Simulation summary

Calculations on the N$_2$H$_4$* → NH$_2$NH* + H* step on an Ir(111) slab with 2.5 Me-amd per nm² already adsorbed (1.61 nm² cell, Me-amd: N,N'-dimethylacetamidinate) with r2SCAN+rVV10//rev-vdW-DF2 (remark: the same calculation in rev-vdW-DF2 missed its lab check on clean surfaces' barriers; the clean surface's cell may differ in width) yield a ΔΔE_TS (covered − clean, each vs. gas phase) of 0.51 eV.

Calculations on the surface reaction HCOOH* → COOH* + H* over Ru(10$\bar{1}$5) at a chd coverage of 1.2 per nm² (1.69 nm² cell, chd: 1,3-cyclohexadiene) with RPBE//rev-vdW-DF2 (remark: the clean surface was searched harder than the layer; the saddle is mainly another motion than the bond's breaking; the clean surface's cell may differ in width; the clean surface's value is doubtful) yield a ΔΔE_TS (covered − clean, each vs. gas phase) of 0.13 eV.

With r2SCAN+rVV10//rev-vdW-DF2, we obtain for the elementary step HCHO* → CH$_2$* + O* on EtCp-covered Mo(110) (2.3 EtCp nm⁻²) (1.75 nm² cell) (remark: the same calculation in rev-vdW-DF2 missed its lab check on clean surfaces' barriers; the clean surface's cell may differ in width) a ΔΔE_TS (covered − clean, each vs. gas phase) of 0.08 eV.

Calculations on the reaction Rh(EtCp)(CO)2* → Rh(EtCp)(CO)* + CO* on Rh(111) precovered with 1.3 (EtCp) per nm² (1.57 nm² cell) with r2SCAN+rVV10//rev-vdW-DF2 (remark: the same calculation in rev-vdW-DF2 missed its lab check on clean surfaces' barriers; the slab's lower magnetic state isn't used; the clean surface's value is doubtful) yield a ΔΔE_TS (covered − clean, each vs. gas phase) of -0.04 eV.